According to PBEsol+DMFT, CoWSb₂ (P6₃/mmc) has a calculated band gap of 0.00 eV. According to B1WC, AgC₄N₃ (silver tricyanomethanide) (Ima2) has a calculated band gap of 4.64 eV. At the DFT (LDA) level, C₁₀H₆I₆N₂O₂ (P1̄) shows a calculated band gap of 1.59 eV. According to hybrid DFT (HSE06), InScPt₂Ga₂ (P3̄m1) (at 5 GPa) has a calculated band gap of 0.00 eV. At the DFT-PBEsol level, Ti₂CuAl (P2₁/m) shows a calculated band gap of 0.00 eV. According to DFT (r2SCAN), ScIrTiSi₂ (C2/m) has a calculated band gap of 0.00 eV. According to HSE06+D3(BJ), C₁₁H₆ClO₃P (P1̄) (at 4.5 GPa) has a calculated band gap of 2.96 eV. At the HISS level, Ti4ZnCd (Pmmn) shows a calculated band gap of 0.00 eV.